MoSeTe in P-6m2, hexagonal, [11-20]–[1-100] shear strain: +5.4%
functional: HSE06@PBE
calculated electronic band gap: 0.74 eV

ordered In0.5Al0.5Sb in P-4m2, tetragonal, under biaxial strain of -1.5% in the (001) plane
functional: PET-MAD-S 1.6 (machine-learned potential)
lowest ω_opt(Γ) (< 0 if imaginary): 46.25 1/cm